Calculated properties

We ran harmonic transition-state theory on r²SCAN+rVV10//rev-vdW-DF2 on the reaction Ru(CH2CHCHCH2)(PhEt)* → Ru(PhEt)* + CH2CHCHCH2* on Ru(0001) precovered with 10.1 H per nm² (1.59 nm² cell, PhEt: ethylbenzene) (remark: the same calculation in rev-vdW-DF2 missed its lab check on clean surfaces' barriers; the barrier may be far too high, as the path may not begin at the reactant's lowest pose; the search may have missed a lower arrangement of the layer; the saddle is mainly another motion than the bond's breaking; may be too fast, as any rise to the separated fragments isn't counted) and found that its log10 of the forward rate constant in s⁻¹ (200 °C) is -5.5, its log10 of the forward rate constant in s⁻¹ (300 °C) is -2.0, its log10 of the forward rate constant in s⁻¹ (400 °C) is 0.4 and its log10 of the reaction probability per collision from the gas (300 °C, if the layer doesn't block it) is 0.0.

We ran harmonic transition-state theory on RPBE//rev-vdW-DF2 on the reaction cyclo[CCHCH(O)CHCHCH]* + O* → cyclo[CCCH(O)CHCHCH]* + OH* on Mo(110) and found that its log10 of the forward rate constant in s⁻¹ (200 °C, per site at unit coverages) is -6.6, its log10 of the forward rate constant in s⁻¹ (300 °C, per site at unit coverages) is -3.2, its log10 of the forward rate constant in s⁻¹ (400 °C, per site at unit coverages) is -0.8 and its log10 of the backward rate constant in s⁻¹ (300 °C, per site at unit coverages) is 6.0.